Calculated properties

[r2SCAN on r2SCAN+rVV10 geometries] bare Ru(0001), surface Ru atom (bonded to 9 Ru, and to Ti of the adsorbate; 0.1 Å below the adsorbate-free surface's top heavy atom) beside intact adsorbed TiCl4, coverage 0.99 per nm²: ground-state q_Bader(Ru) = -0.30 e, final-state partial charge on Ru from Bader analysis, including the charge of the core hole = -0.56 e
[r²SCAN] divanadium nitride (V2N) in No. 162, Ru in an interstitial position: q_Bader(Ru) = -1.47 e, magnetic moment on the Ru atom = 0.0 μ_B, Ω_rel = 18.4 Å³, minimum Ru-V distance = 2.13 Å
[r2SCAN on r2SCAN+rVV10 geometries] clean RuAl(110), surface Ru atom (bonded to 6 Al and 4 Ru, and to Ta and Cl of the adsorbate; 0.1 Å above the adsorbate-free surface's top heavy atom; one of 2 alike) beside reacted TaCl5 (split into Cl4Ta (on Al and Ru) and Cl (on Al and Ru)), θ = 1.00 nm⁻² (remark: other products may be lower): ground-state q_Bader(Ru) = -1.63 e, final-state partial charge on Ru from Bader analysis, including the charge of the core hole = -1.49 e, initial-state ΔBE(Ru 3d5/2) range across like atoms (max − min) = 0.06 eV
[r2SCAN on r2SCAN+rVV10 geometries] bare RuO2(110), surface Ru atom (bonded to 5 O; 1.4 Å below the surface's top heavy atom; one of 6 alike): ground-state q_Bader(Ru) = 1.58 e, final-state partial charge on Ru from Bader analysis, including the charge of the core hole = 1.18 e
[r²SCAN] Ru interstitial in a-Ta3N5, charge state +3, averaged over the lowest-energy site in each cell (remark: a learned potential made the glass): QTAIM charge of Ru = 1.17 e, net magnetic moment (spin) = 1 μ_B
[r2SCAN+rVV10] single Ru atom on bicrystalline freestanding monolayer h-BN, 21.8° tilt boundary, 5-7 ring structure with N-N bonds, deposited from above, final relaxed position: QTAIM charge of Ru = 0.21 e, atomic moment of ruthenium by Hirshfeld analysis = 1.83 μ_B, net magnetic moment (spin) = 2 μ_B, shortest Ru-B distance = 2.24 Å, shortest Ru-N distance = 2.30 Å
[r²SCAN] Ru interstitial in a-ZrO2, charge state +2, averaged over the lowest-energy site in each cell (remark: a learned potential made the glass): QTAIM charge of Ru = 1.12 e, net magnetic moment (spin) = 0.7 μ_B
[GGA-PBEsol] cobalt metal (Co) in No. 194, cleavage along a (0001) plane doped with Ru at Co sites, Γ_Ru = 4.78 nm⁻² (1 per 4 primitive 2D cells), cell charge q = 0, cleavage between atomic planes spaced by 1.98 Å, pre-cleavage state with Ru in the host: q_Bader(Ru) = -0.21 e, minimum Ru-Co distance = 2.457 Å, magnetic moment on the Ru atom = 0.10 μ_B, elongation along the sheet normal = 0.05 Å
[r²SCAN] Ru interstitial in a-Hf2Si2O5N2, charge state -1, averaged over the lowest-energy site in each cell (remark: a learned potential made the glass): QTAIM charge of Ru = -0.18 e, net magnetic moment (spin) = 1 μ_B
[r²SCAN] an extra Ru atom in amorphous In2O3, charge +4, mean over cells (remark: a learned potential made the glass; charge or spin leaves the guest in some cells; an electronic state is unsure; a saddle is unconfirmed): atoms-in-molecules charge of Ru at the migration TS = 1.79 e, total magnetisation at the diffusion saddle point = 2 μ_B, closest-atom distance from Ru in the transition-state configuration for migration = 1.81 Å, strain energy of the glass at the transition state of migration = 10.12 eV
[r2SCAN+rVV10] Ru adatom on a free-standing 1T-TiS2 monolayer containing a single top-layer S vacancy, adsorption site on approach from below: QTAIM charge of Ru = -0.02 e, atomic moment of ruthenium by Hirshfeld analysis = 0.44 μ_B, net magnetic moment (spin) = 0.06 μ_B, shortest Ru-S distance = 2.21 Å, shortest Ru-Ti distance = 2.64 Å
[r2SCAN+rVV10] one Ru atom on a substrate-free 1H-WS2 single layer with an isolated S vacancy in the upper atomic plane of S, adsorption site on approach from below: QTAIM charge of Ru = 0.40 e, atomic moment of ruthenium by Hirshfeld analysis = 1.40 μ_B, net magnetic moment (spin) = 2 μ_B, shortest Ru-S distance = 2.25 Å, shortest Ru-W distance = 2.67 Å
[r2SCAN+rVV10] Ru adatom on a free-standing InSe monolayer containing a single top-layer Se vacancy, adsorption site on approach from below: QTAIM charge of Ru = 0.45 e, atomic moment of ruthenium by Hirshfeld analysis = 2.52 μ_B, net magnetic moment (spin) = 4 μ_B, shortest Ru-Se distance = 2.57 Å
[r²SCAN] extra Ru atom in OSG (SiCOH) with a CH3:Si ratio of 1:3, charge state 0, averaged over the lowest-energy site in each cell (remark: the glass is a bond-switching model): QTAIM charge of Ru = 0.03 e, net magnetic moment (spin) = 0.7 μ_B
[r²SCAN] molybdenum hemicarbide (Mo2C) in No. 60, Ru diffusing by the vacancy mechanism, Mo-site substitution plus Mo vacancy, a < c < b cell convention: ruthenium Bader net charge in the minimum-energy state = 0.09 e, magnetic moment of the ruthenium atom in the minimum-energy configuration = 0.0 μ_B, relaxation volume Ω_rel of the lowest-energy state = -5.9 Å³, shortest Ru-C distance in the lowest-energy state = 2.06 Å
[r2SCAN on r2SCAN+rVV10 geometries] bare W(110), Ru atom (in C5H5Ru; bonded to 5 C, and to 4 W of the surface) of the adsorbed product of the step RuCp2 → Ru(C5H5)* + C5H5*, coverage 0.88 per nm² (remark: the product may have lower forms): ground-state q_Bader(Ru) = -0.33 e, final-state partial charge on Ru from Bader analysis, including the charge of the core hole = -0.56 e, adsorbate Bader electron gain in the core-hole state (overstates charge transfer) = 1.12
[r²SCAN] tungsten monocarbide (WC) in No. 187, Ru in an interstitial position: q_Bader(Ru) = -0.38 e, magnetic moment on the Ru atom = 0.0 μ_B, Ω_rel = 22.1 Å³, minimum Ru-C distance = 1.84 Å, minimum Ru-W distance = 2.32 Å
[r²SCAN] an extra Ru atom in amorphous MgSiO3, charge +1, mean over cells' lowest sites (remark: a learned potential made the glass): QTAIM charge of Ru = 0.69 e, net magnetic moment (spin) = 3 μ_B